{"formula": "Se", "sg": "C2/c, monoclinic", "case": "pressurized to 8 GPa", "xc": "r2SCAN+D3(BJ)", "hole effective mass (harmonic mean over directions) [m₀]": 0.225, "measured": "Se (trigonal, P3121) at ambient pressure: hole mass = 1.4 m_e (density-of-states)"}
{"formula": "AuAl", "sg": "P21/m", "xc": "PET-MAD-S 1.6 (machine-learned potential)", "remark": "doubtful: it relaxed to a cell whose proportions differ from the given one's by over 8%", "compression modulus [GPa]": 111}
{"formula": "AuW2", "sg": "I4/mmm, tetragonal", "xc": "PET-OMat-S (machine-learned potential)", "E_form [eV per atom]": 0.39}
{"formula": "BaFeLuO6Sr", "sg": "F-43m, cubic", "xc": "r²SCAN", "electron band mass [m₀]": 0.92}
{"formula": "CoCuNi2Rh4", "sg": "P4mm, tetragonal", "case": "at the lattice parameters of CoPt4Ni2Cu", "xc": "PET-OMat-S (machine-learned potential)", "compression modulus [GPa]": 141}
{"formula": "wolframite-type MgWO4", "sg": "P2/c", "case": "+0.75% uniaxial strain along [100]", "xc": "PBEsol", "remark": "doubtful", "hole effective mass (harmonic mean over directions) [m₀]": 2.413}
{"formula": "C6H4Te4", "sg": "P21/c, monoclinic", "xc": "r2SCAN+D3(BJ)", "computed bandgap [eV]": 0.39}
{"formula": "ordered In0.5Ga0.5P", "sg": "P3m1, trigonal", "xc": "r²SCAN", "E_form [eV per atom]": -0.40}